DFT results

Q: What does r²SCAN+rVV10 give for the chromium telluride CrTe5 in P2/m?
A: The exfoliation energy is 22.8 meV/Å².

Q: What does r²SCAN+rVV10 give for the Gd-Os compound Gd2Os in I4/mmm?
A: The exfoliation energy is 98.08 meV/Å².